At the DFT-PBEsol level, a neutral tellurium-on-selenium antisite (Te_Se) in a sheet of Sb2SeTe2 (supercell of 35 atoms) (remark: doubtful) shows an ionization energy of 5.35 eV.
At the HSE06@PBE level, the AlBN2 (010) surface (Cm) (4.0 Å thick film) shows a theoretical minimum direct band gap of 2.470 eV.